DFT results

## Ru₃W₄ in R3m, No. 160
DFT-PBEsol results
elastic stiffness constant C33: 445.6 GPa
elastic stiffness constant C44: 57.16 GPa
Poisson's ratio (Hill): 0.388
polycrystalline longitudinal sound velocity: 4.807 km/s
S-wave velocity of the polycrystalline material: 2.059 km/s
Debye temperature derived from elastic moduli: 281.1 K